Simulation summary

[rev-vdW-DF2//r2SCAN+rVV10] noncrystalline SiO2 surface with 4.1 OH per 100 Å², etch step (*O)3SiF + NH3(g) → (*O)2SiF(NH2) + *OH (NH3 breaking the Si-O back bond), at the Si that starts bonded to F at 1.58, O at 1.60, O at 1.61 and O at 1.63 Å, whose 1.61 Å bond breaks, 1.45 nm² cell (remark: r2SCAN+rVV10 missed its lab check on barriers; a higher saddle may lie on the way; one patch of a glass that a learned potential made; one site of one small amorphous model; the reference surface relaxed to a lower form; the surface is metastable, as it has a lower form): reaction barrier measured from the adsorbed initial state = 1.04 eV, transition-state energy relative to the separated reactants = 0.34 eV, reverse barrier height = 1.04 eV
[ωB97M-V//r2SCAN+rVV10 with a CCSD(T) cluster correction] Si(100)-(2×1) surface with every surface dimer terminated by one H per atom, etch step (*Si)2(*SiH)SiH + HF(g) → (*Si)2SiHF + *SiH2 (HF breaking the Si-Si dimer bond), 1.18 nm² cell (remark: r2SCAN+rVV10 missed its lab check on barriers): reaction barrier with respect to the adsorbed reactant = 1.83 eV, transition-state energy relative to the separated reactants = 1.64 eV, activation energy of the reverse reaction = 2.86 eV, overall activation energy, taken as the largest climb from any state to a later one = 1.83 eV